{"formula": "aluminum (Al)", "sg": "Fm-3m", "case": "under [100] uniaxial tensile stress", "xc": "r2SCAN meta-GGA", "transverse strain ε_[010] under an applied tensile strain of 15% [%]": -3.0, "transverse strain ε_[010] under an applied tensile strain of 17.5% [%]": -3.3}
{"formula": "TiN", "sg": "Fm-3m", "case": "in tension along [111], other stresses relaxed", "xc": "r2SCAN meta-GGA", "ε_trans (⊥ load, ⊥ [1-10]) at ε_axial = +1% [%]": -0.2, "ε_trans (⊥ load, ⊥ [1-10]) at ε_axial = +2.5% [%]": -0.6, "ε_trans (⊥ load, ⊥ [1-10]) at ε_axial = +5% [%]": -1.1, "ε_trans (⊥ load, ⊥ [1-10]) at ε_axial = +7.5% [%]": -1.6, "ε_trans (⊥ load, ⊥ [1-10]) at ε_axial = +10% [%]": -2.0, "ε_trans (⊥ load, ⊥ [1-10]) at ε_axial = +12.5% [%]": -2.4}
{"formula": "gallium arsenide (GaAs)", "sg": "F-43m", "case": "under [100] uniaxial tensile stress", "xc": "r2SCAN meta-GGA", "ε_trans (⊥ load, ⊥ [010]) at ε_axial = +30% [%]": -5.0, "ε_trans (⊥ load, ⊥ [010]) at ε_axial = +32.5% [%]": -5.5, "ε_trans (⊥ load, ⊥ [010]) at ε_axial = +35% [%]": -6.2}
{"formula": "copper (Cu)", "sg": "Fm-3m", "case": "under [100] uniaxial tensile stress", "xc": "r2SCAN meta-GGA", "ε_trans (⊥ load, ⊥ [010]) at ε_axial = +1% [%]": -0.4, "ε_trans (⊥ load, ⊥ [010]) at ε_axial = +2.5% [%]": -1.0, "ε_trans (⊥ load, ⊥ [010]) at ε_axial = +5% [%]": -1.8, "ε_trans (⊥ load, ⊥ [010]) at ε_axial = +7.5% [%]": -2.6}